Calculated properties

According to DFT (r2SCAN), Mg diffusing by the vacancy mechanism in ditungsten carbide (#162) (W-site substitutional–vacancy pair, vacancy also on the W site) has a Bader charge of Mg (in the lowest state) of 1.66 e, a magnetic moment of Mg (in the lowest state) of 0 μB, a relaxation volume (in the lowest state) of -2.7 Å³ and a shortest Mg-C distance (in the lowest state) of 2.14 Å.
At the RPBE on r²SCAN geometries level, Na(Ni) in dinickel silicide (#62) (lowest-energy inequivalent site) (remark: not checked against measurements) shows a solution energy (against bulk Na and bulk Ni) of 2.62 eV.
At the r²SCAN+rVV10 level, the reaction O-Cu(dmap)* + N2H4 → O-Cu(NHNH2)* + Hdmap (co-reactant's ligand exchange; following O-H* + Cu(dmap)2 → O-Cu(dmap)* + Hdmap; the grafted Cu is bonded to one O and one OH of the surface; dmap = 1-dimethylamino-2-propoxo) on alpha-cristobalite SiO2 (101) surface, single silanol coverage 4.9 /nm² (cell cross-section 1.63 nm² parallel to the surface) (remark: this method missed its lab check on barriers; a lower path may exist; the reference surface relaxed to a lower form) shows an activation barrier (from the adsorbed state) of 1.12 eV, a transition-state energy (relative to the separated reactants) of 0.18 eV, a reverse barrier (from the adsorbed products) of 0.25 eV and an overall barrier (largest rise from any state to a later one, desorption included) of 1.96 eV.
At the HSE06 on r²SCAN geometries level, a Ga atom (bonded to 5 O; 3.19 Å from the defect) at an O vacancy holding one H (charge -1; as H on metal; the missing O was bonded to 1 In, 1 Ga and 1 Zn; nearest metals Zn at 2.2 Å, Ga at 2.2 Å, In at 2.5 Å, Ga at 2.8 Å and Zn at 3.1 Å) in a-InGaZnO (In:Ga:Zn = 1:4:1) (remark: such values missed their lab check; a learned potential made the glass; it may ionize in a larger cell; metals trap two of the electrons, and in HSE06 such forms are almost never as stable as charge +1) shows a quadrupole coupling C_Q of ⁷¹Ga of 24.1 MHz.